Calculated properties

monoclinic YZr2Pt3Sb3Te (space group Cc)
functional: r2SCAN
calculated band gap: 0.83 eV

cubic Sr4TiTa3O12(210) slab (space group Im-3m)
functional: r2SCAN
surface energy: 1.42 J/m2

CdZnMo3O8 (space group P63mc)
functional: r2SCAN+U
bulk modulus: 173 GPa

KAcS2 (space group P4/mmm)
functional: r2SCAN+rVV10
magnetic moment: 0.00 μB/atom

Ca3Ti2O7 (space group Pnma)
functional: r2SCAN
electronic permittivity: 4.89
lowest optical vibration at Γ: 67 cm⁻¹
highest vibration at Γ, with the longitudinal shift: 809 cm⁻¹
mean frequency of the polar vibrations: 133 cm⁻¹

monoclinic Pb2BiSn2PTe4 (space group Cm)
functional: r2SCAN
volume: 32.1 Å³/atom

Cu2ZnTiTe4 (space group P-42m)
functional: r2SCAN
volume: 27.3 Å³/atom

Fe2TiSn (space group Fm-3m), temperature: 300
functional: Boltzmann equation in PET-MAD, on a structure that the potential relaxed and DFT didn't
share of the lattice thermal conductivity that is tunnelling between modes at 300 K by the Boltzmann equation in a learned potential: 0.61 %
share of the heat-carrying phonons' scattering that is by four-phonon collisions at 300 K by the Boltzmann equation in a learned potential: 5.0 %
free path beyond which half of the heat is carried at 300 K by the Boltzmann equation in a learned potential: 47.5 nm
lattice thermal conductivity along a at 300 K by the Boltzmann equation in a learned potential: 25.01 W/(m K)
lattice thermal conductivity along b at 300 K by the Boltzmann equation in a learned potential: 25.01 W/(m K)
lattice thermal conductivity along c at 300 K by the Boltzmann equation in a learned potential: 25.01 W/(m K)

orthorhombic Hf3MoC4 (space group Cmmm)
functional: r2SCAN
volume: 11.8 Å³/atom

tetragonal NiMn3N4 (space group I4/mmm)
functional: r2SCAN
magnetic moment: 0.00 μB/atom

tetragonal CaYTe2 (space group P4/mmm)
functional: r2SCAN, for the best-conducting or the mean polarisation
energy of the lowest plasmon for the best-conducting or the mean polarisation: 1.69 eV

monoclinic BaIr2Sn2 (space group P21/c)
functional: r2SCAN
formation energy: -0.48 eV/atom

Li2CuVS4 (space group P222)
functional: r2SCAN
volume: 22.7 Å³/atom

ZnGe2Se (space group R3m)
functional: DD-r2SCANH with spin-orbit coupling
excess of the least direct gap over the band gap by DD-r2SCANH: 0.25 eV

orthorhombic Er4Co3B16 (space group Pmm2)
functional: r2SCAN
density: 7.62 g/cm³
energy above competing phases: 99 meV/atom
states at Fermi level: 0.15 per eV per atom

hexagonal Tc2Os7C (space group P-6m2)
functional: r2SCAN
magnetic moment: 0.00 μB/atom